First-principles data

According to HSE06, tetragonal Fe-Ir-Co compound FeIr2Co (P4/mmm, tetragonal) (remark: doubtful: it includes the strain energy of another functional's geometry) has a formation energy from the elements of -0.03 eV/atom.

According to PET-OMat-S (machine-learned potential), VPd2Pt2 (P4/m) (1 + 1 superlattice) has a bulk modulus B0 of 208 GPa.

At the PET-OMat-S (machine-learned potential) level, tetragonal barium strontium tin nitride (BaSrSn2N4) (I-4, tetragonal) (1/1 superlattice) shows a bulk modulus B0 of 80 GPa.

At the GGA-PBEsol level, tetragonal Fe-Pt-Ni compound FePtNi2 (I-4m2, tetragonal) shows a net spin moment of 1.09 μ_B/atom.

According to r²SCAN, cubic Rh-In compound RhIn2 (Fm-3m, cubic) has a mean density of states in a window of roughly ±0.4 eV centred on EF of 0.481 states/eV per atom.

At the PET-OMat-S (machine-learned potential) level, triclinic Zn2SnPbPBi2Sb (P1, triclinic) (2/2 superlattice) shows a formation energy from the elements of 0.04 eV/atom.

According to r2SCAN+D3(BJ)-ATM, tetragonal Ag8InSbBi2 (P-4m2, tetragonal) (1/1 superlattice) has an atomic volume of 20.7 Å3/atom.

At the GGA-PBEsol level, monoclinic Ru4SiGe (P2_1/c, monoclinic) (2/2 superlattice) shows an atomic volume of 13.2 Å3/atom.

At the GGA-PBEsol level, VZnGa2 (I-4m2) shows a formation energy from the elements of -0.16 eV/atom.

At the r2SCAN+SOC level, YGa2 (Fd-3m) shows a mean density of states in a window of roughly ±0.4 eV centred on EF of 0.393 states/eV per atom.

According to HSEsol, orthorhombic Ba2Ag4Zn2SiGe (Pmn2_1, orthorhombic) (2/2 superlattice) has a calculated band gap of 0.00 eV.

According to GGA-PBEsol, orthorhombic Ni-Au compound Ni4Au (Immm, orthorhombic) has an atomic volume of 11.8 Å3/atom.

At the GGA-PBEsol level, wurtzite GaAs (P63mc) shows a hole effective mass mh* harmonically averaged over directions of 0.080 m_0. In experiments on GaAs (zincblende, F-43m), the hole mass is 0.45 m_e.

At the MVS level, rhombohedral Sr-Ni-Cu compound SrNiCu2 (R3m, rhombohedral) shows a mean density of states in a window of roughly ±0.4 eV centred on EF of 0.513 states/eV per atom.

At the r²SCAN level, ZrMnGaC (P-6m2) shows a mean density of states in a window of roughly ±0.4 eV centred on EF of 0.505 states/eV per atom, a spin polarization P close to the Fermi level of 21.45 % and a largest single-site spin moment (m_max) of 2.848 μ_B.

At the HSE06 level, monoclinic Cu2C2N2SeS (Pm, monoclinic) (1/1 superlattice) shows an average distance from S to the nearest atom of 1.666 Å and an average distance from Se to the nearest atom of 1.818 Å.

According to r2SCAN+SOC, tetragonal Hf-Ti-In-Al compound HfTiInAl (P4mm, tetragonal) has an atomic volume of 18.7 Å3/atom.

At the SevenNet-0 (machine-learned potential) level, cubic Cr-Sn compound Cr3Sn (Pm-3n, cubic) shows a formation energy from the elements of 0.12 eV/atom.

According to PET-OMat-S (machine-learned potential), monoclinic Hf6SnGeN2 (C2/m, monoclinic) (2/2 superlattice) has a G_VRH of 70.45 GPa, a Young's modulus E in the Hill approximation of 182.9 GPa, an isotropic Poisson ratio (VRH) of 0.298, an isotropic aggregate VP of 4.412 km s⁻¹, a speed of sound (shear waves, polycrystal) of 2.367 km s⁻¹ and a Debye temperature from elastic constants of 305.8 K.

According to r²SCAN, monoclinic barium lithium copper arsenide (Ba2LiCuAs2) (C2/m, monoclinic) (1/1 superlattice) has an atomic volume of 30.4 Å3/atom.

At the BLYP level, tetragonal Pt-Rh-In compound PtRhIn4 (P4/mmm, tetragonal) (1/1 superlattice) (remark: doubtful: it includes the strain energy of another functional's geometry) shows a formation energy from the elements of -0.29 eV/atom.

At the RPA@r2SCAN level, Ag2Au (P-3m1) shows a formation energy from the elements of -0.02 eV/atom.

According to MEAM (force field), orthorhombic Mn-Fe-Co compound Mn2FeCo (Amm2, orthorhombic) (1/1 superlattice) has an atomic volume of 11.9 Å3/atom.

According to vdW-DF-C09, MgCoPtSi2 (Amm2) (2 + 2 superlattice) has a calculated band gap of 0.00 eV.